When CoCuAl3 in P3m1 is calculated with SevenNet-l3i5 (machine-learned potential), the bulk modulus K is 132 GPa. We ran PBEsol on PdGa2Al2Ge in R3m and found that its electronic density of states near the Fermi level (within about 0.2 eV) is 0.300 states/eV per atom. When the (10-10) surface of hexagonal Pd2Ge in P-62m (17.4 Å film) is calculated with PBEsol, the average nearest-neighbour interatomic distance is 2.499 angstrom, the film thickness t from the outermost nuclear positions is 15.76 angstrom and the smallest interatomic separation is 2.420 angstrom. We ran r2SCAN on Si substituting for N (site 6 of 6) in GaAlN2 in P3m1 (1 in 24) and found that its substitution energy is 6.92 eV. We ran LDA on CsRbW4O12 in F-43m, no. 216 and found that its theoretical electronic band gap is 0.00 eV. We ran PBE on a (001)-oriented surface of CsGaS2-mC16 in C2/c, no. 15 (film 11.0 angstroms in thickness) and found that its average nearest-neighbour interatomic distance is 2.601 angstrom, its film thickness t from the outermost nuclear positions is 10.05 angstrom and its smallest interatomic separation is 2.142 angstrom. When a (001)-oriented surface of wolframite-type scandium niobate in P2/c, no. 13 (film 5.1 angstroms in thickness) is calculated with r2SCAN, the ionization potential is 7.11 eV. We ran r2SCAN on a (010)-oriented surface of InGaN2 in R-3m, no. 166 (film 6.4 angstroms in thickness) and found that its workfunction is 4.76 eV. When Ge2SiC in P3m1 is calculated with RPBE, the electronic density of states near the Fermi level (within about 0.2 eV) is 0.142 states/eV per atom. When Cs2AgInCl4F2 in I4/mmm, no. 139 is calculated with PBEsol (remark: doubtful), the hole effective mass (harmonic mean over directions) is 0.673 m_0. We ran r²SCANh on MgZnSe2 in R-3m and found that its theoretical largest energy gap near the Fermi level is 1.418 eV and its theoretical highest occupied to lowest unoccupied eigenvalue gap is 1.418 eV. We ran r²SCAN+rVV10 on an atomically thin sheet of WSeTe in R3m, no. 160 (1 monolayer) (remark: doubtful: it includes the strain energy of another functional's geometry) and found that its ΔHf is -0.23 eV/atom. We ran PBE on a neutral missing Se atom (site 1 of 3) in a sheet of Sn2PtS3Se3 (supercell size: 27 atoms, reference: pure elements) and found that its defect formation energy is 1.57 eV. When a neutral Te-on-Se antisite in Zn2SeTe in P-4m2, no. 115 (supercell size: 32 atoms, reference: pure elements) is calculated with PBE (remark: doubtful: it includes the strain energy of another functional's geometry), the defect formation energy is 0.69 eV. When a (11-20)-oriented surface of HfZrTiN3 in P3m1, no. 156 (film 4.7 angstroms in thickness) is calculated with optB88-vdW, the electronic density of states near the Fermi level (within about 0.2 eV) is 0.618 states/eV per atom. When In3Al6CN8 in P1, no. 1 (dopants close together) is calculated with r2SCAN (remark: doubtful: the reference from which the result counts may be unsound), the energy change ΔE on forming the pair from isolated defects is -0.672 eV.